Calculated properties

DFT-PBEsol run on HfCrSi (Pnma), (100) surface, 13.3 Å film finished: surface energy = 3.1 J/m2
rev-vdW-DF2 run on D024 TiPd3 finished: density of states within about 0.4 eV of the Fermi level = 0.531 states/eV per atom
BEEF-vdW run on CaMnRuSi2 (I-4m2), (100) face, 4.0 Å slab (remark: doubtful: it includes the strain energy of another functional's geometry) finished: surface energy = 1.6 J/m2
r2SCAN+D4 run on Ag9In2Bi (P4/mmm), neutral point defect V_Ag (site 2 of 4), calculated in a cell of 24 atoms finished: density of states within about 0.4 eV of the Fermi level = 0.292 states/eV per atom
DFT-PBEsol run on Ga5N2PAs2 (R3m), (11-20) surface, 5.5 Å film (remark: doubtful: the cell's symmetry or starting geometry may have kept it from a lower structure) finished: electron affinity = 4.6 eV
DFT-PBEsol run on CsRb2I3Br6 (C2/m) (remark: doubtful) finished: hole mass (harmonic mean over directions) = 1.233 m_e
r2SCAN+rVV10 run on Hf14ReTe10 (I4/m) finished: lattice constant a = 8.195 Å, lattice constant c = 18.15 Å
PBEsol+DMFT run on LaMnSiN (P4/nmm), point defect Fe_Mn, on 1 of 8 sublattice sites finished: largest lasting moment of a d shell in the paramagnet = 2.056 μB, largest instantaneous moment of a d shell = 2.671 μB